Compound & Space group & Theory & Density [g/cm³] & Energy above competing phases [meV/atom] & Cohesive energy [eV/atom] & States at Fermi level [per eV per atom] \\
\hline
AsPt4S3 & P-42m & DFT (r2SCAN) & 10.24 & 145 & 4.68 & 0.78 \\